| Crystal | Space group | System | Theory | Remark | Result |
|---|---|---|---|---|---|
| In2Al4P3As3 | P3m1 | +2% biaxial strain in the (0001) plane, other dimensions held | HSE | without LO-TO splitting | highest Γ-point phonon frequency 450 cm-1 |
| ScZn3GaSe6 | R3m, no. 160 | - | rVV10 | - | atomic volume 24.6 Å³ per atom |
| Sc3AlPb | Pm-3m, no. 221 | - | DFT-LDA | - | mean density of states in a window of roughly ±0.2 eV centred on EF 0.437 states/eV per atom; VRH shear modulus G 32.01 GPa; E_VRH 80.22 GPa; elastic stiffness coefficient c11 154.9 GPa; elastic stiffness coefficient c12 3.74 GPa; elastic stiffness coefficient c44 16.44 GPa |
| AgTeF6 | Fm-3m, no. 225 | under biaxial strain of +1.6% in the (111) plane | HISS | - | atomic volume 20.8 Å³ per atom |
| Ta4MoPd | P4/mmm, no. 123 | - | r²SCAN | - | atomic volume 17.1 Å³ per atom |
| Ba2IrAgN | P4/mmm, no. 123 | - | HSE | - | atomic volume 25.4 Å³ per atom |
| CaMgBiH | P4/nmm | - | r²SCAN | - | heat of formation -0.64 eV per atom |
| Sn2SiS2Se4 | P3m1, no. 156 | at p = 2 GPa | rVV10 | - | calculated direct gap Eg,dir 0.447 eV |
| CePtIn3 | I4mm, no. 107 | - | DFT-LDA | - | mean density of states in a window of roughly ±0.4 eV centred on EF 2.294 states/eV per atom; spin polarisation in the vicinity of the Fermi level 53.16 %; maximum spin magnetic moment on a single atom 0.710 μB |
| LiGaS2 | I-42d, no. 122 | - | GGA-PBEsol | - | heat of formation -1.04 eV per atom |
| Mg2Zn3Te5 | I-4m2 | +0.75% uniaxial strain along [110] | MACE-MPA-0 (machine-learned potential) | - | atomic volume 31.8 Å³ per atom |
| CoPdCu2N | P4/mmm | -4.5% biaxial strain in the (001) plane, other dimensions held | SCAN+rVV10 | - | spin polarisation in the vicinity of the Fermi level -75.81 %; maximum spin magnetic moment on a single atom 1.536 μB; mean in-plane stress σ∥ (positive = tensile) -27.59 GPa |
| Sc3GaN4 | Cmmm, no. 65 | - | MS1 | - | calculated direct gap Eg,dir 1.036 eV |
| Ba2TiPdO6 | Fm-3m | - | BEEF-vdW | - | heat of formation -2.31 eV per atom |
| Ba2Rh | Fm-3m, no. 225 | - | GGA-PBEsol | without LO-TO splitting | highest Γ-point phonon frequency 86 cm-1 |
| Ga4Al | C2/m, no. 12 | - | GGA-PBEsol | - | calculated VBM–CBM gap 0.00 eV |